{"compound": "HfSiO4 (hafnium silicate)", "space_group": "I-4m2, tetragonal", "method": "RPBE", "calculated Eg^dir [eV]": 4.017}
{"compound": "Hf5ZrN6", "space_group": "P2/m", "system": "-0.5% uniaxial strain along [010]", "method": "r²SCAN", "density of states within about 0.4 eV of the Fermi energy [states/eV per atom]": 0.286, "total energy per atom referenced to zero strain [meV per atom]": 0.367, "uniaxial stress (tension positive) [GPa]": -1.846}
{"compound": "O6PbSrTi2", "space_group": "P4/mmm, tetragonal", "method": "r²SCAN", "crystal density [g cm⁻³]": 6.671, "avg. NN distance rNN [angstrom]": 2.125, "lattice parameter a [angstrom]": 5.552, "lattice parameter c [angstrom]": 3.929, "mean bond length between the Sr site and its 12 nearest neighbours [angstrom]": 2.767}
{"compound": "C5HfNb2Ta2", "space_group": "Imm2, orthorhombic", "method": "GGA-PBE", "mean atomic volume [Å³ per atom]": 11.5}
{"compound": "Ni3PtSi4", "space_group": "R3, rhombohedral", "method": "r²SCAN", "remark": "doubtful: it includes the strain energy of another functional's geometry", "E_form [eV atom⁻¹]": -0.32}
{"compound": "L12 Ni3Pd", "method": "PET-OMat-S (machine-learned potential)", "B0 [GPa]": 188}
{"compound": "BaO6PbZr2", "space_group": "I-42m, tetragonal", "method": "MACE-MPA-0 (machine-learned potential)", "lowest zone-center optical phonon frequency (negative if imaginary) [cm⁻¹]": -67.77}
{"compound": "HgMgS2", "space_group": "P3m1, trigonal", "method": "PBE+D3(BJ)", "lowest zone-center optical phonon frequency (negative if imaginary) [cm⁻¹]": 41.13}
{"compound": "MgZnSi2O6", "space_group": "R3", "system": "-3.6% uniaxial strain along [11-20]", "method": "GGA-PBEsol", "average electron effective mass [m_0]": 0.39}
{"compound": "Mg3P4Sb2", "space_group": "P-43m, cubic", "system": "(001) in-plane biaxial strain of +3.6%, no out-of-plane cell relaxation", "method": "r²SCAN", "density of states within about 0.2 eV of the Fermi energy [states/eV per atom]": 0.176, "total energy per atom referenced to zero strain [meV per atom]": 21.82, "average in-plane normal stress (+ tensile, − compressive) [GPa]": 3.605}
{"compound": "tetragonal rubidium tantalate", "method": "GGA-PBE", "E_form [eV atom⁻¹]": -2.58}
{"compound": "Mo3P (trimolybdenum phosphide)", "space_group": "I-42m, tetragonal", "system": "biaxially strained by +0.5% in the (001) plane", "method": "GGA-PBE", "density of states within about 0.4 eV of the Fermi energy [states/eV per atom]": 0.720, "total energy per atom referenced to zero strain [meV per atom]": 0.872, "average in-plane normal stress (+ tensile, − compressive) [GPa]": 2.062}
{"compound": "TiMoPt2Ni2", "space_group": "C2/m", "system": "+2% biaxial strain in the (001) plane", "method": "GGA-PBE", "density of states within about 0.2 eV of the Fermi energy [states/eV per atom]": 0.769, "total energy per atom referenced to zero strain [meV per atom]": 8.683, "average in-plane normal stress (+ tensile, − compressive) [GPa]": 5.072}
{"compound": "SnWO5", "space_group": "Cm", "system": "+0.75% biaxial strain in the (001) plane", "method": "GGA-PBEsol", "total energy per atom referenced to zero strain [meV per atom]": 1.133, "average in-plane normal stress (+ tensile, − compressive) [GPa]": 1.800}
{"compound": "AsMg6Sn", "space_group": "Amm2, orthorhombic", "method": "PET-OMat-S (machine-learned potential)", "lowest zone-center optical phonon frequency (negative if imaginary) [cm⁻¹]": 46.57}
{"compound": "Ge3Si2", "space_group": "R-3m, rhombohedral", "system": "biaxially strained by -2.4% in the (0001) plane", "method": "r²SCAN", "total energy per atom referenced to zero strain [meV per atom]": 16.88, "average in-plane normal stress (+ tensile, − compressive) [GPa]": -5.386}